Calculations on the N–F complex (N_O–F_O) in monoclinic ZrO2 (charge -1, spin 1/2, on the O site with 4 Zr at a mean 2.21 Å and the O site with 3 Zr at a mean 2.09 Å, about C1 symmetry, nucleus: Zr with 7 O at 2.06 to 2.30 Å, 5.7 Å from the atom with the most spin) with DD-PBE0 on HSE06 geometries (remark: hardly checked against measurements for such a metal; much of the isotropic part may be the PAW potential's error; the isotropic part is numerically unsure by about 3 MHz; the orbital term is left out, and may be large; the isotropic part lacks core polarization) yield an isotropic ⁹¹Zr HFCC of -7.00 MHz.